Computed values

DFT (PBEsol) run on Cu substitution for Mo at the (112)[1-10] symmetric tilt GB in C11b-type MoSi2, 1 solute atom per 0.82 nm² (remark: not checked against measurements) finished: minimum segregation energy over all sites, relative to a substitutional site in bulk MoSi2 (negative if bound) = -0.55 eV